Computed values

[r2SCAN] erbium ferrite orthoferrite: bulk modulus = 199 GPa
[r2SCAN] LaZr2N2 [Immm], neutral N vacancy: change of the net moment by a vacancy = 0.61 μB
[r2SCAN] In3VO7 [Cmcm, #63]: formation energy = -2.02 eV/atom
[r2SCAN] HfIrGa [P-62m, #189] (remark: the magnetic order is undecided): largest atomic moment = 0.18 μB, magnetisation = 0.02 T, size of the spin polarisation at Fermi level = 46 %, lead of parallel spins over the best other order = 2 meV per magnetic atom
[r²SCAN+rVV10] GdBiTe3 [R3m, #160]: largest atomic moment = 7.03 μB, magnetisation = 0.00 T, lead of parallel spins over the best other order = -1 meV per magnetic atom
[the study of doping limits (r²SCAN+rVV10, against HSE06's band edges)] SbAsS3 [Pnma, #62]: n-type doping limit below the conduction-band bottom = 1.081 eV
[r2SCAN] Sc4V23HgGe24 [C2, #5]: bulk modulus = 137 GPa
[r²SCAN+rVV10] MgHf3N4 [I4/mmm, #139]: volume = 11.2 Å³/atom
[r²SCAN+rVV10] stannite Cu2ZnGeS4 [I-42m], (001) surface: ionization energy = 4.95 eV
[r2SCAN] CaTi5O11 [Pnma, #62]: theoretical band gap = 3.02 eV
[RPBE] PrNi2Bi2(100) surface [P4/nmm, #129], slab: large: adsorption energy of H by RPBE = -0.609 eV
[r2SCAN] ZnMn2Te4(100) surface [Fd-3m, #227]: adsorption energy of H by r2SCAN = 0.19 eV
[r²SCAN+rVV10] dialuminum trisulfide [R-3m, #166]: theoretical band gap = 1.48 eV; vs experiment: Al2S3 (α, P61): band gap 4.1 eV (300 K)
[HSE06] sulfuryl azide fluoride [Cc, #9]: theoretical band gap = 6.07 eV
[r2SCAN] Ca5Ac2 [I4/mmm, #139]: density = 3.52 g/cm³, energy above competing phases = 7 meV/atom, cohesive energy = 2.49 eV/atom, states at Fermi level = 1.24 per eV per atom
[r²SCAN+rVV10] Hf4O [Cmce, #64]: density = 13.42 g/cm³, energy above competing phases = 5 meV/atom, cohesive energy = 7.13 eV/atom, states at Fermi level = 0.43 per eV per atom